Simulation summary

r2SCAN+rVV10 gives the band of the skeletal bend at N bonded to two C, Ru and Ti (mixed with the Ti-N stretch of N bonded to two C, Ru and Ti; the higher in wavenumber of 2 such; one mode per cell) at the reacting site after the step Ti(NMe2)4 → Ti(NMe2)3* + NMe2* on Ru(0001) covered by a quarter monolayer of hcp-hollow O in a (2×2) structure (cell area 1.0 nm²) (remark: not checked against measurements; the product may have lower forms) an infrared intensity per cell for polarization perpendicular to the surface of 0.1 km/mol.